Simulation summary

According to r²SCAN with HSE06 band edges, Mo on Ti's site in rhombohedral BaTiO3 [R3m] (in the growth that favours it most, with chemical potentials relative to the elements of 0 eV for Mo and -3.87 eV for Ti) (remark: a lower state may be missing; the defect may not keep this charge in a larger cell; not checked against measurements) has a formation energy E_f of the defect with charge -2 for a Fermi level at the top of the valence band of 7.98 eV.
According to RPBE//rev-vdW-DF2, the reaction MoOCl4* → MoOCl3* + Cl* on Mo(110) precovered with 8.0 Cl per nm² (1.12 nm² cell) (remark: the layer rearranges into a higher form than its reference, and a lower one may exist; only an estimate, as no saddle converged; the top lies below the separated reactants or products) has a reverse barrier height, E_b,rev, from products at infinite separation on the surface of -1.64 eV.
At the LC-ωPBE level, a Ga dangling bond (backed by three N) near the interface of Si3N4 on the polar faces of GaN (0.6 Å into the GaN from interface 1, the Ga face, (0001), of GaN against Si3N4, total charge 0, reaction: Ga• + HF → Ga-F + H) (remark: one path at one site in one model; the released atom ends up bonded, not free; an end point may not be fully relaxed; more than one step, with one saddle converged; not checked against measurements) shows an E_TS − E(DB⁰) − E(HF, gas) of 0.78 eV.
At the rev-vdW-DF2 level, Ir(CH2CHCHCH2)Cp adsorbed on Ir(111) precovered with 5.6 CO per nm² (cell cross-section 1.61 nm^2) (remark: this method missed its lab check on clean surfaces) shows a formation energy (against Ir(CH2CHCHCH2)Cp(g)) of -1.03 eV and an E_ads − E_ads(clean surface), positive if weaker of -0.01 eV.
At the DFT (r2SCAN) level, GB diffusion of F in bcc W (along the Σ5(210)[001] STGB) (remark: this method missed its lab check) shows an activation enthalpy of diffusion in the [001] direction, including any defect formation enthalpy of 0.81 eV, an activation enthalpy of diffusion in the [1-20] direction, including any defect formation enthalpy of 2.29 eV, a change in diffusion activation energy from bulk to boundary (direction of lowest activation energy) of -0.15 eV and an E_a,gb(min) − E_a,bulk + ΔE_seg of -3.59 eV.
According to ωB97X-D3(BJ), gaseous Fe(CO)3(PF3)⁺ (doublet, cation of: tricarbonyl(trifluorophosphine)iron) (remark: a ground state's spin is unsure) has a central atom–ligand distance d(Fe–C) of 1.887 Å, a d(Fe–P) of 2.219 Å, a minimum bond angle θ(C–Fe–C) of 90 °, a largest angle subtended at Fe by two C atoms of 179 °, a smallest angle subtended at iron by its carbon and phosphorus neighbours of 90 ° and a largest angle subtended at Fe by C and P of 179 °.
At the DFT (r2SCAN) level, a Ga atom (bonded to 4 O; 3.75 Å from the defect) at an O vacancy (charge 0; the missing O was bonded to 2 In and 1 Ga; nearest metals Ga at 1.4 Å, In at 2.1 Å, In at 2.5 Å, Ga at 2.9 Å and Ga at 3.3 Å) in a-In-Ga-O (cation ratio In:Ga = 1:2) (remark: such values missed their lab check; a learned potential made the glass; the sign means little, as η is near 1) shows a C_Q(⁷¹Ga) of 15.4 MHz and an electric-field-gradient (EFG) asymmetry η of 0.93.
According to hybrid DFT (HSE06), Sc_{Hf} in ZrHfO4 [P21] (chemically ordered alloy) has a closest scandium–oxygen distance, charge state +1 of 2.00 Å, a Δr(Sc) from the lattice site, q = +1 of 0.29 Å, a closest scandium–oxygen distance, charge state -1 of 2.06 Å and a Δr(Sc) from the lattice site, q = -1 of 0.03 Å.
At the PBEsol (partly with r²SCAN force constants) + T-matrix and Boltzmann transport level, Mg_{Zn} in ZnTe [F-43m] (neutral charge state) (remark: the same calculation in r2SCAN missed its lab check; the change in the bonds probably reaches beyond the atoms calculated) shows a concentration of defects at which the phonon thermal conductivity at 300 K falls by 10% of 4.8e+19 cm⁻³ and a concentration of defects at which the phonon thermal conductivity at 300 K falls by 50% of 6.1e+20 cm⁻³.
At the RPBE on r²SCAN geometries level, the recoil ejection of Br from the surface of initially bare amorphous HfO2, then modified (O replaced by 2 Br: 0.8 per nm²) (kick along the outward normal to the Br atom, which has 2 Br-Hf bonds to the surface and lies 0.40 Å below the highest atom, 1.19 nm² cell at 0 K) (remark: not checked against measurements; a learned potential made the glass) shows an energy required to fully detach neutral Br without re-optimisation of any atomic positions of 4.61 eV.
According to PBE0-D3(BJ)/SMD//B3LYP-D4, SiF3-N(SiH3)2 + H2O2 (O-O intact) in aqueous solution, Si-N bond cleavage (silicon nitride cluster model) (associative pathway, 3 additional explicit waters, etchant concentration 1 mol/L) (remark: this method missed its lab check; the change with temperature is unreliable; ωB97M-V's Si-N barriers are far below those from measured etch rates) has a log10 of the pseudo-first-order Eyring rate constant per bond in s⁻¹ at 80 °C and 1 mol/L etchant of 3.2.
According to DFT (r2SCAN), Ti-site In in amorphous TiB2 (sample mean, one value per site) (remark: not checked against measurements; a learned potential made the glass; sites were chosen for an easy hop of the host's atom) has a migration barrier into a neighboring Ti vacancy of 0.88 eV.
According to hybrid DFT (HSE06), the Ti_{Si}-As_{Si} associate in 4H-SiC (4H polytype, charge 0, spin 1/2, on the hexagonal site of Si and the quasi-cubic site of Si, about Cs symmetry, nucleus: C with 3 Si at 1.83 to 1.84 Å and 1 Ti at 2.07 Å, 2.07 Å from the atom with the most spin) has a principal ¹³C hyperfine coupling constant of smallest magnitude of -7.18 MHz, a middle principal component of the carbon-13 HFC tensor (ordered by magnitude) of -9.70 MHz, a ¹³C hyperfine tensor eigenvalue with the largest absolute value of -12.2 MHz and a core spin-polarisation contribution to the ¹³C Fermi contact term of 0.53 MHz.
At the HSEsol level, the H_{i}-Zn_{Al} associate in alpha-Al2O3 [R-3c] (ground-state structure at each charge state q) (remark: not checked against measurements) shows a (2+/1+) defect level above the top of the valence band of 0.29 eV, a pressure dependence of the (+2/+1) level above E_V, d(E_T − E_V)/dP of -14 meV/GPa and a pressure coefficient of the energy separation from the (+2/+1) level up to the CBM of 64 meV/GPa.
According to DFT (r2SCAN), F-43m CdTe containing 9.0×10²⁰ cm⁻³ of As_Te defects (6.25% of Te sites) (r2SCAN+rVV10-optimized lattice of the undoped material, ordered uncharged dopants) (remark: not checked against measurements) has a Δ(E_VBM − E_F) on switching on spin-orbit coupling for the pristine host in the rigid-band approximation (RBA) at the same p-type carrier density of 0.146 eV.
At the LAK on r²SCAN geometries level, an O atom (bonded to 3 In at 2.02 to 2.09 Å) in amorphous In-Ga oxide (In:Ga = 3:1) (defect-free, quenched sample 7) (remark: such values missed their lab check; a learned potential made the glass) shows a NQCC C_Q for ¹⁷O of 5.02 MHz.
According to binary-encounter-Bethe (BEB) theory on G0W0 levels//ωB97X-D3(BJ), gaseous TaCl5(NMe3) (name: pentachloro(trimethylamine)tantalum) (remark: not checked against measurements) has a total electron ionization cross section at 100 eV of 31.9 Å², a total electron ionization cross section at 200 eV of 24.8 Å², a total electron ionization cross section at 500 eV of 14.3 Å² and a total electron ionization cross section at 1000 eV of 8.61 Å².
At the hybrid DFT (HSE06) level, an O-vacancy defect near the HfO2(100) (orthorhombic)/SiO2 (amorphous) interface (in orthorhombic HfO2, 0.3 Å from interface 2, at a mixed 2Hf/1Si coordinated site) (remark: one site in one model; a metastable level; the defect moves or rebonds away from this site; a nearby site is lower; a lower state of another sort isn't counted; not converged with the cell's size; this method missed its lab check) shows a CTL (+2/+1) relative to the o-HfO2 VBM of 5.16 eV, a trap depth ε(+2/+1) below the o-HfO2 CBM of 0.88 eV, a trap energy E_T − E_V for the +2/+1 transition, with respect to the a-SiO2 valence band of 5.58 eV and a CTL (+2/+1) depth below the a-SiO2 CBM of 1.89 eV.
At the RPBE//rev-vdW-DF2 level, the reaction AlH3(N(CH3)3)* → AlH2(N(CH3)3)* + H* on Al-terminated θ-CuAl2(001) precovered with 2.2 hfac per nm² (1.83 nm² cell, hfac: hexafluoroacetylacetonate) (remark: the layer has a lower arrangement that the search missed; counts from the reactant's rearranged layer; the top may be too high, as its layer is in a higher form than the reactant's; the search may have missed a lower arrangement of the layer; the clean surface's cell may differ in width) shows a ΔE_TS relative to the clean surface (gas-phase reference for both) of 0.44 eV.
At the RPBE//r²SCAN+rVV10 level, the ligand transfer Cl* + Zn(C2H5)2 → C2H5* + ZnCl(C2H5), which hands C2H5 to a top Ni atom (originally bonded to 5 Cl) on (10-14) NiCl2 (1.44 nm^2 surface supercell) (remark: r2SCAN+rVV10 missed its lab check on barriers; a lower path may exist; a spin crossing wasn't calculated; its electronic state is in doubt; the saddle may be that of another motion) shows a reverse reaction barrier with the products still adsorbed of 0.38 eV.
At the rev-vdW-DF2 on r²SCAN+rVV10 geometries level, the reaction Zr-O + CH3OH → Zr-OCH3 + H-O of one molecule with one Zr-O bond in vitreous ZrO2 (single 2.02 Å bond picked for low TS energy, attacked Zr 6-fold coordinated by O, leaving O 3-fold coordinated by Zr with its other bonds at 130° and 132° to this one) (remark: not checked against measurements; a learned potential made the glass; other bonds change too; the search is unsure in glasses with a metal) shows a reactant complex energy with respect to the isolated molecule and the empty glass of 0.50 eV.
At the PBE0-D3(BJ)/SMD//B3LYP-D4 level, neutral aqueous hydrolysis of Si(CH3)2(NH2)–NHSiH3 (a cluster mimicking SiCN) at the Si–N bond (model with 3 extra explicit waters, reacting associatively in pure water) (remark: this method missed its lab check; no saddle was found, so a constrained structure stands in for it) shows a ΔG_TS1 relative to the sum of the isolated reactants (Si–O bond making, T = 25 °C) of 79.5 kJ mol⁻¹.
According to r²SCAN molecular dynamics, one impact of a neutral 50 eV Ar atom on (0001) face of α-quartz SiO2 bearing 9.7 geminal Si–OH per nm², after 2.8 HCl per nm² were added (incident along the normal, on a line that passes 1.88 Å from Cl 2.1 Å above the top and 0.48 Å from H 0.6 Å above the top, slab at 0 K) (remark: the total energy wasn't well conserved; the slab is thin for this impact; one trajectory, not a mean) has a total kinetic energy of the atoms remaining at the end of the 347 fs trajectory of 9.96 eV, a change in potential energy ΔU at the end of the trajectory, t = 347 fs of 17.38 eV and a cumulative energy removed by heat-bath damping at the end of the run (t = 347 fs) of 19.90 eV.
At the RPBE on r²SCAN geometries level, interstitial germanium (Ge_{i}) diffusion in AlV2C [P63/mmc] (remark: not checked against measurements) shows an in-plane migration barrier, (001) plane of 0.16 eV, an upper bound on the migration barrier for three-dimensional diffusion of 5.21 eV and a solution energy at the highest saddle point, relative to bulk Ge of 3.61 eV.